Computed values

1. HNMe2 adsorbed on fluorinated MgO(111), with 13.1 bridging F per nm², associative (non-dissociative) adsorption at 1.09 nm⁻²: r2SCAN+rVV10 shortest nonbonded distance from N of the adsorbed species to Mg of the substrate surface 3.00 Å